Crystal; Symmetry; System; Method; Remark; Result
SnIrF6; R-3; -; SevenNet-l3i5 (machine-learned potential); -; "elastic tensor component C44 13.47 GPa; ν_VRH 0.233; polycrystalline longitudinal sound velocity 2.182 km/s; polycrystalline shear wave velocity 1.288 km/s; Debye temperature from elastic constants 164.9 K"
MoPd8; I4/mmm; -; MACE-MPA-0 (machine-learned potential); -; "elastic tensor component C44 90.52 GPa; ν_VRH 0.330; polycrystalline longitudinal sound velocity 4.794 km/s; polycrystalline shear wave velocity 2.414 km/s; Debye temperature from elastic constants 324.2 K"
NbAuMg; P6_3/mmc; -; PET-MAD-S 1.6 (machine-learned potential); -; "elastic tensor component C44 32.80 GPa; ν_VRH 0.324; polycrystalline longitudinal sound velocity 4.211 km/s; polycrystalline shear wave velocity 2.149 km/s; Debye temperature from elastic constants 275.5 K"
CrNi4; I4/m; -; MEAM (force field); -; "elastic tensor component C44 117.5 GPa; ν_VRH 0.314; polycrystalline longitudinal sound velocity 5.837 km/s; polycrystalline shear wave velocity 3.041 km/s; Debye temperature from elastic constants 454.4 K"
Zn2AuAl; P4/mmm; -; PBEsol; -; "elastic tensor component C44 5.08 GPa; ν_VRH 0.428"
Pb5CdSe3S3; P4/mmm; -; LDA; -; "elastic tensor component C44 18.71 GPa; ν_VRH 0.275; polycrystalline longitudinal sound velocity 3.605 km/s; polycrystalline shear wave velocity 2.008 km/s; Debye temperature from elastic constants 227.7 K"
Cu2NiSn; P4/mmm; -; MACE-MPA-0 (machine-learned potential); -; "elastic tensor component C44 54.66 GPa; ν_VRH 0.337; polycrystalline longitudinal sound velocity 4.546 km/s; polycrystalline shear wave velocity 2.253 km/s; Debye temperature from elastic constants 313.4 K"
NbAlN; P4/nmm; -; MACE-MPA-0 (machine-learned potential); doubtful: the cell is unstable against strain in DFT; "elastic tensor component C44 58.70 GPa; ν_VRH 0.360; polycrystalline longitudinal sound velocity 6.981 km/s; polycrystalline shear wave velocity 3.267 km/s; Debye temperature from elastic constants 474.7 K"
Au5NiAs; P4/mmm; -; MACE-MPA-0 (machine-learned potential); -; "elastic tensor component C44 22.01 GPa; maximum phonon frequency at Γ (simulation cell) 153.6 cm-1; ν_VRH 0.400; polycrystalline longitudinal sound velocity 2.962 km/s; polycrystalline shear wave velocity 1.211 km/s; Debye temperature from elastic constants 154.8 K"
Y2IrCo3; R-3m; -; PET-OMat-S (machine-learned potential); -; "elastic tensor component C44 45.31 GPa; ν_VRH 0.333; polycrystalline longitudinal sound velocity 4.216 km/s; polycrystalline shear wave velocity 2.110 km/s; Debye temperature from elastic constants 280.1 K"
KAgZn2F6; P4/mmm; -; PET-MAD-S 1.6 (machine-learned potential); -; "elastic tensor component C44 26.24 GPa; ν_VRH 0.335; polycrystalline longitudinal sound velocity 5.148 km/s; polycrystalline shear wave velocity 2.566 km/s; Debye temperature from elastic constants 365.3 K"
La2NiAlO6; R-3; -; MACE-MPA-0 (machine-learned potential); -; "elastic tensor component C44 29.37 GPa; ν_VRH 0.381; polycrystalline longitudinal sound velocity 5.453 km/s; polycrystalline shear wave velocity 2.388 km/s; Debye temperature from elastic constants 354.9 K"
ScSb2O4Cl; P4/mmm; -; SevenNet-l3i5 (machine-learned potential); -; "elastic tensor component C44 18.68 GPa; ν_VRH 0.310; polycrystalline longitudinal sound velocity 5.177 km/s; polycrystalline shear wave velocity 2.719 km/s; Debye temperature from elastic constants 365.5 K"
ScInSe2; P-3m1; keeping the ScInTe2 lattice; PET-MAD-S 1.6 (machine-learned potential); -; "elastic tensor component C44 10.58 GPa; ν_VRH 0.203; polycrystalline longitudinal sound velocity 3.180 km/s; polycrystalline shear wave velocity 1.942 km/s; Debye temperature from elastic constants 202.8 K"
FeRh4ZnIn2; P4/mmm; -; MACE-MPA-0 (machine-learned potential); -; "elastic tensor component C44 88.10 GPa; ν_VRH 0.344; polycrystalline longitudinal sound velocity 4.816 km/s; polycrystalline shear wave velocity 2.346 km/s; Debye temperature from elastic constants 315.2 K"
Ti2RuSi2; P4/mbm; -; PET-OMAD-S (machine-learned potential); -; "elastic tensor component C44 114.6 GPa; ν_VRH 0.266; polycrystalline longitudinal sound velocity 7.000 km/s; polycrystalline shear wave velocity 3.953 km/s; Debye temperature from elastic constants 540.5 K"
TaCrIr6; P4/mmm; -; SevenNet-l3i5 (machine-learned potential); -; "elastic tensor component C44 171.8 GPa; ν_VRH 0.308; polycrystalline longitudinal sound velocity 5.090 km/s; polycrystalline shear wave velocity 2.680 km/s; Debye temperature from elastic constants 365.5 K"
FePdS2; P-6m2; -; MACE-MPA-0 (machine-learned potential); -; "elastic tensor component C44 15.00 GPa; ν_VRH 0.387; polycrystalline longitudinal sound velocity 4.324 km/s; polycrystalline shear wave velocity 1.855 km/s; Debye temperature from elastic constants 251.2 K"
Ba2CdSe2F2; P-4m2; -; SevenNet-0+D3(BJ) (machine-learned potential); -; "elastic tensor component C44 25.43 GPa; ν_VRH 0.307; polycrystalline longitudinal sound velocity 3.590 km/s; polycrystalline shear wave velocity 1.894 km/s; Debye temperature from elastic constants 215.4 K"
MgCd2Zn2O5; I-4m2; -; MACE-MPA-0 (machine-learned potential); -; "elastic tensor component C44 43.14 GPa; ν_VRH 0.371; polycrystalline longitudinal sound velocity 5.185 km/s; polycrystalline shear wave velocity 2.349 km/s; Debye temperature from elastic constants 326.7 K"
Cd6S5Se; P31m; -; PET-OMat-S (machine-learned potential); -; "elastic tensor component C44 14.94 GPa; ν_VRH 0.352; polycrystalline longitudinal sound velocity 3.950 km/s; polycrystalline shear wave velocity 1.886 km/s; Debye temperature from elastic constants 211.1 K"
Ni4GeSi3; P4mm; -; MACE-MPA-0 (machine-learned potential); -; "elastic tensor component C44 86.61 GPa; ν_VRH 0.329; polycrystalline longitudinal sound velocity 6.231 km/s; polycrystalline shear wave velocity 3.144 km/s; Debye temperature from elastic constants 459.2 K"
Fe3TlGe2; P6/mmm; -; PET-OMat-S (machine-learned potential); not the ground state; "elastic tensor component C44 59.56 GPa; ν_VRH 0.234; polycrystalline longitudinal sound velocity 4.752 km/s; polycrystalline shear wave velocity 2.801 km/s; Debye temperature from elastic constants 368.3 K"
Pb3CdSe4; R-3m; -; PET-OMAD-S (machine-learned potential); -; "elastic tensor component C44 30.22 GPa; ν_VRH 0.330; polycrystalline longitudinal sound velocity 3.126 km/s; polycrystalline shear wave velocity 1.574 km/s; Debye temperature from elastic constants 175.7 K"
Fe2NiZnP; P4/mmm; -; PBEsol; not the ground state; "elastic tensor component C44 1.47 GPa; highest spin magnetic moment among all atomic sites 1.956 Bohr magnetons; polycrystalline shear modulus in the Voigt-Reuss-Hill approximation 31.32 GPa; Young's modulus E in the Hill approximation 86.54 GPa; ν_VRH 0.382"
Ba5Sn; P4/mmm; -; PET-OMat-S (machine-learned potential); -; "elastic tensor component C44 9.06 GPa; ν_VRH 0.230; polycrystalline longitudinal sound velocity 2.205 km/s; polycrystalline shear wave velocity 1.305 km/s; Debye temperature from elastic constants 112.6 K"
PdSe; P6_3/mmc; -; MACE-MPA-0 (machine-learned potential); -; "elastic tensor component C44 5.94 GPa; ν_VRH 0.468"
Sc4CoAg3; P4/mmm; -; PET-OMat-S (machine-learned potential); -; "elastic tensor component C44 44.32 GPa; ν_VRH 0.334; polycrystalline longitudinal sound velocity 4.594 km/s; polycrystalline shear wave velocity 2.293 km/s; Debye temperature from elastic constants 287.0 K"
Ca3Ag3As2Sb; P-62m; -; MACE-MPA-0 (machine-learned potential); -; "elastic tensor component C44 34.11 GPa; ν_VRH 0.256; polycrystalline longitudinal sound velocity 4.205 km/s; polycrystalline shear wave velocity 2.407 km/s; Debye temperature from elastic constants 280.4 K"
Mg4Bi2O; I4/mmm; -; MACE-MPA-0 (machine-learned potential); -; "elastic tensor component C44 22.02 GPa; ν_VRH 0.234; polycrystalline longitudinal sound velocity 3.546 km/s; polycrystalline shear wave velocity 2.091 km/s; Debye temperature from elastic constants 252.9 K"
Cd2ScPd3; P4/mmm; -; PET-OMat-S (machine-learned potential); -; "elastic tensor component C44 47.16 GPa; ν_VRH 0.379"
Ag8Zr; I4/mmm; -; EAM (force field); -; "elastic tensor component C44 47.14 GPa; ν_VRH 0.373; polycrystalline longitudinal sound velocity 3.577 km/s; polycrystalline shear wave velocity 1.610 km/s; Debye temperature from elastic constants 207.8 K"